Computed values

A neutral Cu interstitial in In4TeSeS2 (space group P3m1) (under -1.5% of biaxial strain in the (0001) plane (on the ordered crystal's own axes), 32-atom cell) was studied in PBE+D3(BJ), where its maximum host-atom displacement equals 0.306 Å. Within MACE-MPA-0 (machine-learned potential), Ge3Sn2SiN8 (space group No. 5) is found to have a V/N of 12.6 A^3/atom. The (1 0 0) facet of LaPt2GeSi (space group No. 129) (slab thickness = 8.7 Å) was studied in PBEsol, where its DOS near EF (about ±0.2 eV) equals 0.376 states/eV per atom. Within PBE, Mo4W2CoIr (space group No. 6) is found to have a total magnetic moment per atom of 0.21 μB per atom. Within PBE+D3(BJ), the (11-20) facet of cadmium silicon phosphide (space group No. 160) (slab thickness = 7.8 Å) (remark: doubtful: it includes the strain energy of another functional's geometry) is found to have a γ_surf of 0.49 J/m^2. Ta3Mo2C5 (space group No. 71) was studied in r2SCAN, where its DOS near EF (about ±0.4 eV) equals 0.434 states/eV per atom. Within WC, a neutral missing Te atom in Cu3TeS3Cl (space group No. 160) (supercell size: 32 atoms) is found to have a computed largest energy gap near the Fermi level of 0.515 eV and a computed ε(lowest unoccupied) − ε(highest occupied) of 0.000 eV. Within PBEsol, the (0 0 1) facet of CoNiSi2 (space group No. 4) (slab thickness = 8.8 Å) is found to have an average distance from each atom to its closest neighbor of 2.290 Å, a vertical distance between the film's topmost and bottommost nuclei of 7.362 Å and a min. internuclear distance of 2.264 Å. Within PBE, the (1 0 0) facet of ordered NbAs0.5P0.5 (space group No. 44) (slab thickness = 8.4 Å) (remark: doubtful: it includes the strain energy of another functional's geometry) is found to have a γ_surf of 2.41 J/m^2. A neutral missing C atom (4-fold site) in MoSiC2 (space group No. 160) (28-atom supercell, elemental reference states) was studied in PBEsol (remark: doubtful: it includes the strain energy of another functional's geometry), where its E_form equals 0.21 eV. Within r²SCAN+D3(BJ)-ATM, a two-dimensional (2D) nanosheet of 1T-titanium diselenide (2-layer-thick film) is found to have an electron work function of 5.50 eV. Within PBE+D3, InAlPAs (space group C2) is found to have a computed VBM–CBM gap of 1.27 eV. Within PBE+D3(BJ), a two-dimensional (2D) nanosheet of Cu2WP2Cl2 (space group No. 42) (layer number N = 1) is found to have a formation energy of 0.06 eV per atom. CuAlH4 (space group No. 65) was studied in WC, where its DOS near EF (about ±0.2 eV) equals 0.019 states/eV per atom. Within PBE, the (0001) facet of omega-phase hafnium (slab thickness = 7.1 Å) is found to have an electron work function of 3.21 eV. Experiment gives Hf (P63/mmc) a work function of 3.53 eV (thermionic). A neutral missing vanadium atom in HfVO4 (space group No. 65) (supercell size: 24 atoms) was studied in PBEsol, where its DOS near EF (about ±0.4 eV) equals 0.228 states/eV per atom, its net spin magnetic moment per cell equals 0.001 Bohr magnetons and its maximum local spin moment equals 0.000 Bohr magnetons.